When CoRhNiAg in Cmm2 (on the lattice of RuRhNiAg) is calculated with r2SCAN meta-GGA, the calculated energy gap is 0.00 eV.
When CaCu₄SbAs in No. 65 (at a pressure of 3 GPa) is calculated with GGA-PBEsol, the calculated energy gap is 0.00 eV.